Compound  Symmetry  Functional  Remark  ΔH$_{mix}$ relative to FeSbS (P21/c) and FeAsS (P21/c) [meV atom⁻¹]
triclinic Fe$_4$Sb$_3$AsS$_4$  P1, No. 1  HSE06 hybrid DFT  doubtful: it includes the strain energy of another functional's geometry  18.86
monoclinic Fe$_2$SbAsS$_2$  P2$_1$, No. 4  HSE06 hybrid DFT  doubtful: it includes the strain energy of another functional's geometry  26.54
Fe4SbAs3S4  P1  r2SCAN meta-GGA  doubtful: it includes the strain energy of another functional's geometry  20.77